Within one-shot HSE06 on r²SCAN+rVV10 orbitals and geometries, an isolated slab with 8 metal-atom layers built from bulk ferroelectric Pca21 Hf0.5Zr0.5O2 in the (011) orientation (polar axis c, Hf and Zr in alternate planes, with 1 × (O replaced by NH) on each face per 37 Å² cell) (remark: this method missed its lab check; it may have no barrier to the lower form; sensitive to the arrangement of H; only metastable; the k-mesh can miss a band edge) is found to have an ionisation energy (from the bulk band edge, polarization's positive face) of 6.34 eV and an ionisation energy (from the bulk band edge, polarization's negative face) of 7.47 eV.